At the DFT (r2SCAN) level, an O vacancy with added H and OH near the interface of SiO2 on Si(001) (model 3) (5.6 Å into the amorphous SiO2 from interface 1) (remark: one site in one model; shallow levels aren't counted; a lower structure may be missing) shows a charge state stable for all Fermi levels in the Si band gap of 0.00 e. At the DFT (r2SCAN) level, P on Si's site near the interface of Si4O5N2 on Si(001) (1.6 Å into the amorphous Si4O5N2 from interface 2, at a site bonded to 1 N + 3 O) (remark: one site in one model; shallow levels aren't counted) shows a charge state stable for all Fermi levels in the Si band gap of 1 e.